formula	symmetry	theory	remark	result
L12 NbZn<sub>3</sub>	-	LDA	-	elastic constant C44 105.2 GPa; Poisson's ratio (Hill average) 0.263; longitudinal speed of sound in a polycrystal 5.602 km/s; transverse speed of sound in a polycrystal 3.178 km/s; elastic Debye temperature 434.6 K
SrFePtP2	I-4m2	MACE-MPA-0 (machine-learned potential)	-	elastic constant C44 18.12 GPa; Poisson's ratio (Hill average) 0.316; longitudinal speed of sound in a polycrystal 3.852 km/s; transverse speed of sound in a polycrystal 1.997 km/s; elastic Debye temperature 252.2 K
Zr<sub>2</sub>MoPd	P4/mmm	MACE-MPA-0 (machine-learned potential)	-	elastic constant C44 41.34 GPa; Poisson's ratio (Hill average) 0.343; longitudinal speed of sound in a polycrystal 5.057 km/s; transverse speed of sound in a polycrystal 2.473 km/s; elastic Debye temperature 312.4 K
Ag<sub>5</sub>Sn	R32	MACE-MPA-0 (machine-learned potential)	-	elastic constant C44 18.45 GPa; Poisson's ratio (Hill average) 0.366; longitudinal speed of sound in a polycrystal 3.057 km/s; transverse speed of sound in a polycrystal 1.407 km/s; elastic Debye temperature 177.0 K
SnGe12Si3	P3m1	GFN1-xTB (tight binding)	-	elastic constant C44 25.45 GPa; Poisson's ratio (Hill average) 0.306; Vickers hardness (empirical estimate) 4.363 GPa; longitudinal speed of sound in a polycrystal 4.749 km/s; transverse speed of sound in a polycrystal 2.509 km/s; elastic Debye temperature 288.3 K
InAl<sub>2</sub>P<sub>2</sub>N	P3m1	PBEsol	-	elastic constant C44 37.12 GPa; Poisson's ratio (Hill average) 0.299; Vickers hardness (empirical estimate) 6.747 GPa; longitudinal speed of sound in a polycrystal 6.529 km/s; transverse speed of sound in a polycrystal 3.499 km/s; elastic Debye temperature 439.4 K
Sr<sub>2</sub>EuCaMg<sub>2</sub>	I4/mmm	MACE-MPA-0 (machine-learned potential)	not the ground state	elastic constant C44 17.35 GPa; Poisson's ratio (Hill average) 0.245; longitudinal speed of sound in a polycrystal 3.125 km/s; transverse speed of sound in a polycrystal 1.817 km/s; elastic Debye temperature 176.7 K
NaFeI<sub>4</sub>	I-4	MACE-MPA-0 (machine-learned potential)	not the ground state; doubtful: it relaxed to a cell whose proportions differ from the given one's by over 8%	elastic constant C44 3.61 GPa; Poisson's ratio (Hill average) 0.277; longitudinal speed of sound in a polycrystal 1.645 km/s; transverse speed of sound in a polycrystal 0.914 km/s; elastic Debye temperature 83.42 K